DFT results

When O vacancy near the amorphous HfO2/amorphous InGaZn4O7 interface (1.8 Å into the a-InGaZn4O7 from interface 1) is calculated with HISS (remark: one site in one model; one charge is only metastable; the glass itself may hold the carrier; a lower structure may be missing; the same calculation in HSE06 missed its lab check), the (+2/0) charge transition level above the a-InGaZn4O7 VBM is 3.75 eV.
When V_O with added N near the a-Al2O3/a-InGaZn4O7 interface (0.2 Å into the a-InGaZn4O7 from interface 2) is calculated with HISS (remark: one site in one model; the same calculation in HSE06 missed its lab check), the (+2/0) charge transition level above the a-InGaZn4O7 VBM is 2.32 eV.